Computed values

formula, case, theory, remark, result
"AlN(0001), with three F for every four top Al atoms", "surface Al atom (bonded to 3 N, and to Cl of the adsorbate; 1.8 Å below the adsorbate-free surface's top heavy atom) beside intact adsorbed SiMe3Cl, coverage 1.00 per nm²", HSE06 ΔSCF on r²SCAN+rVV10 geometries, "its lab check passed, but had no case like this; the slab has an unscreened polarization field; the slab's own field lowers the top's lines by roughly 0.55 eV against the substrate's; at best metastable, as a reacted form is lower; a bond of the surface opens", Al 2p3/2 binding energy shift relative to the substrate peak 0.48 eV
bare amorphous Al2O3, "surface Al atom (bonded to 4 O, and to Cl of the adsorbate; 1.0 Å below the adsorbate-free surface's top heavy atom) beside intact adsorbed ZrCl4, coverage 0.90 per nm²", PBEsol ΔSCF on r²SCAN+rVV10 geometries, "its lab check passed, but had no case like this; one small patch, and a learned potential made the glass; at best metastable, as a reacted form is lower", Al 2p3/2 binding energy shift relative to the substrate peak 0.48 eV
amorphous HfO2 with 6.7 OH per nm², "Al atom (bonded to H and 2 C, and to O of the surface) of intact adsorbed AlHMe2, coverage 0.84 per nm²", PBEsol ΔSCF on r²SCAN+rVV10 geometries, "not checked against measurements; one small patch, and a learned potential made the glass", core-level Al 2p3/2 binding-energy shift (relative to Al bonded to H and 2 C in gaseous AlHMe2) -2.85 eV